compound  space group  functional  abs. cross section per particle volume (small sphere in water, 400–700 nm) [μm²/μm³]  abs. cross section per particle volume (small sphere in water, 700–1350 nm) [μm²/μm³]
Ga₃Nb₂  #43  r²SCAN  12  5.6
YPtCu  P-6m2  r²SCAN  15  6.9
Sc5PdAg4  P4/mmm  r²SCAN  28  10
InZnCa₃  #63  r²SCAN  37  5.0
NiPdGe  P-62m  r²SCAN  16  4.6
MoV₅  #164  r²SCAN  10  4.3
GaAu₄La₂Ge₃  #115  r²SCAN  16  7.0
Ca₂Si  #194  r²SCAN  14  1.9
SnDyGe  #63  r²SCAN  15  5.6
Pt₂NiBa₆  #12  r²SCAN+rVV10  33  10
BaPdSn2  R-3m  r²SCAN  17  7.2
InNi₂Te₃  #164  r²SCAN+rVV10  18  4.8
Ca₆As₂ON  #123  r²SCAN  3.1  19
YO  R-3m  r²SCAN  40  8.3
Zr₂SeS₂  #15  r²SCAN  17  15
Ir₃ScB₄  #176  r²SCAN  8.0  3.0
AgNi₃Si₆  #166  r²SCAN  13  6.1
Au₉Mg₂  #12  r²SCAN  27  1.8
MgIn2Bi  P4/mmm  r²SCAN+rVV10  8.6  2.7
GaIrFe  #189  r²SCAN  12  3.9
AuAg₃Ba₄  #25  r²SCAN  39  8.6
Ba4O3F  Pm-3m  r²SCAN  2.4  44
Y8AgGe3Te4  R-3m  r²SCAN+rVV10  15  7.5
PtFe  #51  r²SCAN  12  5.4